Simulation summary

## PtAuCuIn [I-4m2], (100) face, thickness t = 6.0 Å
DFT (r2SCAN) results
remark: doubtful
average DOS within approximately ±0.2 eV of the Fermi level: 0.425 states/eV per atom

## Ti3Sn [Pm-3m], Ge incorporated on the Sn sublattice, 1-in-8 replacement
rVV10+SOC results
average DOS within approximately ±0.4 eV of the Fermi level: 1.490 states/eV per atom

## RuIr2Co [Cm], (010) face, thickness t = 5.4 Å
DFT-PBEsol results
average DOS within approximately ±0.2 eV of the Fermi level: 1.618 states/eV per atom
spin polarization around the Fermi energy: -6.34 %
maximum site-projected spin moment: 1.604 Bohr magnetons

## Na2UO4 [Pbam], (100) surface, 14.2 Å film
HISS+SOC results
remark: doubtful: the k-points may have missed a band edge, or a crossing of bands
computed bandgap energy: 4.3 eV

## CeCuOTe [P4/nmm], (100) surface, 12.1 Å film
DFT-PBEsol results
γ_surf: 0.7 J/m^2

## Ta2MoCo8Ni [P3m1], neutral Mo-on-Ta antisite defect (next to 10 Co, 3 Ni and 3 Ta), 36-atom simulation cell
DFT-PBEsol results
average outward breathing displacement of the defect's nearest neighbours: -0.014 Å
max. displacement of host atoms: 0.042 Å

## Sc6Se5 [C2/m]
MVS results
computed bandgap energy: 0.0 eV

## Pd7In [Fm-3m], Zn substituting for In, 1 in 4
DFT-PBEsol results
ΔE_sub: 0.5 eV